Simulation summary

According to PBEsol, a Ga substitutional on Zn in PdZnF6 (space group No. 148) (1 out of 4) has a net spin magnetic moment per cell of 0.926 μ_B and a maximum local spin moment of 0.185 μ_B.
At the r2SCAN level, a (101) slab of Nb5Al3 (approx. thickness 11 Å, Ta instead of the outermost Nb) shows a work function φ of 4.38 eV.